First-principles data

Within PBEsol ΔSCF on r²SCAN+rVV10 geometries, a surface Hf atom (bonded to 5 O, and to S of the adsorbate; 0.8 Å below the adsorbate-free surface's top heavy atom) beside intact adsorbed EtSH on bare m-HfO₂(001) surface (0.95 nm⁻² coverage) (remark: its lab check passed, but had no case like this; the surface is metastable, as it has a lower form; its calibration, in a metal, may not carry over; at best metastable, as a reacted form is lower; less sure for a transition metal in a compound) is found to have a binding energy Eb of the hafnium 4f7/2 level with respect to the vacuum level of the surface without adsorbates (calibrated to one measured line) of 21.70 eV.

A Hf atom (in C10H10ClHf; bonded to Cl and 10 C, and to O of the surface) of the adsorbed product of the step O-H* + HfCp2Cl2 → O-Hf(C5H5)2Cl* + HCl on α-cristobalite SiO2(101) with 4.9 single silanols per nm² (coverage 0.61 per nm²) was studied in HSE06 ΔSCF on r²SCAN+rVV10 geometries (remark: its lab check passed, but had no case like this; its calibration, in a metal, may not carry over; the product may have lower forms; less sure for a transition metal in a compound), where its binding energy Eb of the hafnium 4f7/2 level with respect to the vacuum level of the surface without adsorbates (calibrated to one measured line) equals 22.23 eV.

Within PBEsol ΔSCF on r²SCAN+rVV10 geometries, a Hf atom (in C2H10HfN3; bonded to 3 N, and to 3 N of the surface) of the adsorbed product of the step N-Hf(NH2)(NMe2)2* + NH3 → N-Hf(NH2)2(NMe2)* + HNMe2 (earlier: Hf(NMe2)4 binds at N-H and loses NMe2 as HNMe2, then NH3 replaces the grafted group's NMe2 with NH2, releasing HNMe2) on β-Si3N4(0001) with 6.0 NH2 and 6.0 NH per nm² (coverage 0.67 per nm²) (remark: its lab check passed, but had no case like this; its calibration, in a metal, may not carry over; the product may have lower forms; less sure for a transition metal in a compound) is found to have a binding energy Eb of the hafnium 4f7/2 level with respect to the vacuum level of the surface without adsorbates (calibrated to one measured line) of 18.88 eV.

A Hf atom (in C6H18HfN3; bonded to 3 N, and to 2 W of the surface) of the adsorbed product of the step Hf(NMe2)4 → Hf(NMe2)3* + NMe2* on bare W(110) slab (0.88 nm⁻² coverage) was studied in PBEsol ΔSCF on r²SCAN+rVV10 geometries (remark: its lab check passed, but had no case like this; its calibration, in a metal, may not carry over; the product may have lower forms; less sure for a transition metal in a compound), where its binding energy of the Hf 4f7/2 photoemission line (zero at the Fermi level, calibrated using one measured line) equals 14.71 eV.